Simulation summary

SCAN gives a 2D sheet of hafnium zirconium sulfide (Hf2ZrS6) (space group C2/m) (thickness 1 layer) an ionization potential (IP) of 6.69 eV.